Q: What does r2SCAN+rVV10 give for NF₃/hydroxylated α-Al₂O₃(0001), bridging OH density 15.3 nm⁻² (coverage 0.73 per nm², intact)?
A: The min. nonbonded d(N···H), N in adsorbate, H in surface is 2.44 Å and the maximum change in F–N bond length upon adsorption is 0.006 Å.

Task: estimate the rev-vdW-DF2 result for CO_ad on the Si-terminated (112) facet of tetragonal MoSi₂ in the presence of 15.7 preadsorbed silicon atoms per nm² (1.65 nm² cell) (remark: the surface itself rearranges; the layer rearranges into a lower form than its reference; the search may have missed a lower arrangement of the layer; the layer is metastable).
Answer: net Bader charge of the adsorbate -0.46 e, adsorption-induced work function change -0.04 eV and wavenumber of the stiffest harmonic adsorbate mode 1975 cm^-1

Q: What does hybrid DFT (HSE06) give for a Ga atom (bonded to 3 N at 1.87 to 1.89 Å; 2.7 Å from the defect's centre; 1.1 Å into the GaN from the interface at the Ga face (0001) of GaN) at an N vacancy (charge +1; 1.5 Å into the amorphous Si3N4 from the interface at the Ga face (0001) of GaN) in a stack of Si₃N₄/GaN stack with interfaces on the polar GaN faces (remark: one small model of the interface; a bond of the stack has broken)?
A: The ground-state IAO charge of Ga is 0.93 e.

Q: What does DFT (r2SCAN) give for a Zn atom (bonded to 5 O at 2.01 to 2.16 Å) (the higher in coupling of 2 such) in a-InGaZnO (In:Ga:Zn = 1:3:6) (defect-free, quenched sample 4) (remark: such values missed their lab check; a learned potential made the glass)?
A: The ⁶⁷Zn NQCC (C_Q) is 16.7 MHz and the asymmetry parameter of the nuclear quadrupole interaction is 0.83.

Q: What does transition-state theory on rev-vdW-DF2//r2SCAN+rVV10 give for the reaction C2H5* → C2H4 + H* at a full inhibitor layer of iodoethane (bound by EtI → C2H5* + I*; 1.7 per nm²) on OH-terminated amorphous HfO₂ (6.7 OH nm⁻²) (1.19 nm² cell) (remark: r2SCAN+rVV10 missed its lab check on layers' densities and losses; one patch of a glass that a learned potential made)?
A: The Arrhenius activation energy in the forward direction at 250 °C is 1.83 eV, the log10(kf/s⁻¹) at 250 °C is -4.6, the log kb (base 10, backward reaction, s⁻¹) at 250 °C is 3.3, the Arrhenius desorption energy E_des of the gaseous product, T = 250 °C is 0.33 eV and the log10 k_des (k_des in s⁻¹) for the gaseous product at 250 °C is 11.9.

Q: What does hybrid DFT (HSE06) give for an interstitial hydrogen atom in greenockite (CdS) (remark: a charge may not be stable; a further charge may be stable)?
A: The highest thermodynamically stable charge state is 1 e and the lowest stable charge state is -1 e.

Task: estimate the HSE06 on r2SCAN geometries result for an O atom (bonded to 1 In, 1 Ga and 2 Zn; 3.07 Å from the defect) at an O vacancy holding two H (charge +2; as one H on metal and a hydroxyl; the missing O was bonded to 1 In, 1 Ga and 2 Zn; nearest metals Ga at 1.9 Å, Zn at 2.1 Å, Zn at 2.5 Å, In at 2.6 Å and Ga at 3.5 Å) in melt-quenched amorphous InGaZnO₄ (quench rate 3 K/ps) (remark: such values missed their lab check; a learned potential made the glass; includes a lasting rearrangement of the glass).
Answer: ¹⁷O QCC (C_Q) 2.52 MHz

Task: estimate the DFT (r2SCAN) result for a defect pair of an interstitial hydrogen atom and a magnesium-for-silicon substitution in alpha-quartz SiO₂ (net spin 0 μB at charge +1 and 1 μB at charge 0, in a metastable form at charge 0) (remark: it has rearranged away from the named sites; one vibration describes it poorly; such barriers missed their lab check, and real ones can be far lower).
Answer: hole capture barrier Eb (classical, CCD, initial charge state q = 0) 0.46 eV

Task: estimate the harmonic transition-state theory on optB88-vdW//rev-vdW-DF2 result for scission of surface-bound MoO(CH₂CHCHCH₂) into surface-bound MoO and CH₂CHCHCH₂ on Mo(110) (remark: the same calculation in rev-vdW-DF2 missed its lab check on barriers).
Answer: 300 °C reverse rate constant per site at unit coverages, log10(k/s⁻¹) 8.7

Q: What does optB88-vdW//rev-vdW-DF2 give for the reaction CH3NCH* → CH3N* + CH* on N/Ti-terminated TiN(100) (remark: not checked against measurements)?
A: The energy change of the surface reaction, each species adsorbed on its own is 1.21 eV.

Q: What does harmonic transition-state theory on r2SCAN+rVV10//rev-vdW-DF2 give for the reaction SiH2Cl2* → SiH2Cl* + Cl* on Si-terminated TiSi(210) (axes b < c < a) (remark: the same calculation in rev-vdW-DF2 missed its lab check on barriers; it probably has a faster way to split)?
A: The log10 k_fwd (s⁻¹) at 200 °C is 11.5, the log10 k_fwd (s⁻¹) at 300 °C is 11.7, the log10 k_fwd (s⁻¹) at 400 °C is 11.8, the 300 °C reverse rate constant per site at unit coverages, log10(k/s⁻¹) is 8.7 and the log₁₀ of the surface reaction probability per collision from the gas phase at 300 °C is 0.0.

Q: What does rev-vdW-DF2 give for atomic I adsorbed on Si-terminated C54-TiSi2(111) precovered with 8.8 Br per nm² (1.36 nm² cell) (remark: the surface itself rearranges; the layer has a lower arrangement that the search missed; the search may have missed a lower arrangement of the layer; may include a further rebuilding of the surface; the layer is metastable)?
A: The net Bader charge of the adsorbate is -0.36 e, the adsorption-induced work function change is 0.15 eV and the wavenumber of the stiffest harmonic adsorbate mode is 129 cm^-1.

Q: What does ωB97X-D3(BJ) give for the reactant-side complex (gas-phase silylation, AlF₃ + SiH₂Cl₂ → Al(SiHCl₂)F₂ + HF) (singlet)?
A: The H–F distance (bond formed in the reaction) is 2.61 Å and the Mayer bond order of the new H–F bond made by the reaction is 0.00.

Q: What does ωB97M-V/C-PCM//B3LYP-D4 give for the rupture of the Si–N linkage upon OH⁻ attack on Si(NHSiH₃)₃–NH₂ (a molecular model of silicon nitride) in aqueous media (3 further explicit waters, etchant at 1 mol/L, associative path) (remark: this method missed its lab check; the change with temperature is unreliable; ωB97M-V's Si-N barriers are far below those from measured etch rates)?
A: The base-10 logarithm of the per-bond Eyring rate in s⁻¹ at 80 °C and an etchant concentration of 1 mol L⁻¹ is 2.6.

Q: What does r2SCAN+rVV10 give for the band of the skeletal bend at OH bonded to three In (mixed with the skeletal bend at In bonded to six O; one mode per cell) at the reacting site after the step O-H* + HfCl4 → O-HfCl3* + HCl on hydroxylated bixbyite In₂O₃(111) surface with 3.4 bridging OH/nm² (1.8 nm² cell) (remark: such values missed their lab check in r2SCAN+rVV10; the product may have lower forms; less sure, as it couples to atoms that were held)?
A: The harmonic frequency ω is 396 cm^-1 and the harmonic wavenumber with deuterium substituted for hydrogen is 382 cm^-1.

Q: What does DFT (r2SCAN) give for an In atom (with a share of the trapped electrons; neighbours O at 2.17, 2.21, 2.23 and 2.29 Å; nearest metal In at 2.87 Å; 1.83 Å from the defect) at an O vacancy (charge 0; the missing O was bonded to 2 In and 1 Ga; nearest metals In at 1.6 Å, In at 1.8 Å, Ga at 2.2 Å, Ga at 3.6 Å and Ga at 3.7 Å) in amorphous In-Ga oxide (In:Ga = 1:1) (remark: not checked against measurements; a learned potential made the glass; with the core hole its sign may differ)?
A: The initial-state ΔBE(In 1s) vs. the In mean in the defect-free film is 0.21 eV and the defect-induced initial-state shift in the In 1s binding energy of the same atom is 0.42 eV.

Task: estimate the transition-state theory on r2SCAN+rVV10 result for the reaction Cl* + H* → HCl(g) (recombinative desorption) at neighbouring atoms of two dimers in one row (Ge-Cl and Sn-H) on Ge(001) 2×1 surface without co-adsorbates (2.56 nm² cell) (remark: this method missed its lab check on barriers; the products lie above the transition state).
Answer: base-10 logarithm of the barrier-crossing rate constant in s⁻¹ at 300 °C 3.6, base-10 logarithm of the barrier-crossing rate constant in s⁻¹ at 400 °C 5.0 and base-10 logarithm of the barrier-crossing rate constant in s⁻¹ at 500 °C 6.0

Task: estimate the ωB97M(2)//PBE0-D3(BJ) result for the gas-phase reaction Rh(C5Me5)(chd) + NH3 → Rh(NH2)(chd) + C5Me5H (chd: 1,3-cyclohexadiene) (remark: not checked against measurements).
Answer: enthalpy change of the reaction at 298 K 234.0 kJ mol⁻¹

Task: estimate the r2SCAN-D4//ωB97X-D3(BJ) result for the gas-phase ligand exchange In(CH3)3 + AlI3 → In(CH3)2I + Al(CH3)I2 (remark: not checked against measurements).
Answer: ΔH of reaction at 298 K -57.8 kJ mol⁻¹

Task: estimate the PBEsol ΔSCF on r2SCAN geometries result for a defect pair of a selenium substitutional and a germanium substitutional in Si-I (charge 0, atom: Si with 3 Si at 2.33 to 2.34 Å and 1 Se at 2.49 Å, 2.5 Å from the defect) (remark: such values missed their lab check; one k-point can split like atoms by about 0.3 eV; the frozen core may make Si's shifts 10 to 20% too large).
Answer: Si 2p core-level binding energy shift from the defect-free crystal 0.29 eV

Q: What does r2SCAN with HSE06 band edges give for a cadmium-for-gallium substitution in β-Ga₂O₃ (on the 4i site with 6 O neighbours at a mean 2.00 Å, in the growth that favours it most, with chemical potentials relative to the elements of -1.51 eV for Cd and -3.57 eV for Ga) (remark: not checked against measurements)?
A: The formation energy at the VBM for charge state -1 is 3.70 eV and the defect formation energy E^f for a mid-gap Fermi level is 1.61 eV.

Task: estimate the HSE06 ΔSCF on r2SCAN+rVV10 geometries result for an O atom (bonded to C, and to Zr of the surface; O-C 1.27 Å, O-surface Zr 2.20 Å) of intact adsorbed Mo(CO)6 on clean m-ZrO₂(1̄11) (coverage 0.75 per nm²) (remark: its lab check passed, but had no case like this).
Answer: binding energy Eb of the oxygen 1s level with respect to the vacuum level of the surface without adsorbates (calibrated to one measured line) 536.19 eV and O 1s CLS relative to the substrate component 1.01 eV

Q: What does LDA on r2SCAN+rVV10 geometries give for a T-phase (P4mm) PbTiO₃ (001) layer between two grounded Pd (001) contacts (17 cation planes thick, ending in PbO, fcc Pd strained to fit the film, abrupt single-domain model) (remark: the same calculation in r2SCAN+rVV10 missed its lab check; includes any change in the interface's bonding)?
A: The switching-induced shift of the electron injection barrier (P away from minus toward the electrode) is 0.71 eV.

Q: What does HSE06 on r2SCAN geometries give for an In atom (bonded to 6 O; 3.83 Å from the defect) at an O vacancy holding one H (charge -1; as H on metal; the missing O was bonded to 4 In; nearest metals In at 1.9 Å, In at 2.0 Å, In at 2.3 Å, In at 2.3 Å and Ga at 3.5 Å) in a-InGaZnO (In:Ga:Zn = 3:1:2) (remark: such values missed their lab check, which had only other elements; a learned potential made the glass; metals trap two of the electrons, and in HSE06 such forms are almost never as stable as charge +1; the sign means little, as η is near 1)?
A: The ¹¹⁵In C_Q is 125 MHz.